First-principles data

tetragonal rutile tin dioxide / Boltzmann transport with scattering in proportion to the density of states (r2SCAN's bands fitted to HSE06's, with spin-orbit coupling) / Seebeck coefficient with 10²¹ holes per cm³ at 600 K, with scattering in proportion to the density of states 41 μV/K
HgCd4S5 (space group R3m) / Boltzmann transport with scattering in proportion to the density of states (r2SCAN's bands fitted to HSE06's, with spin-orbit coupling) / Seebeck coefficient with 10²¹ holes per cm³ at 600 K, with scattering in proportion to the density of states 35 μV/K
Mg5CdS6 (space group P31m), temperature: 600, bands: hse06, doping: 21 / Boltzmann transport with scattering in proportion to the density of states (r2SCAN's bands fitted to HSE06's, with spin-orbit coupling) / Seebeck coefficient with 10²¹ holes per cm³ at 600 K, with scattering in proportion to the density of states 108 μV/K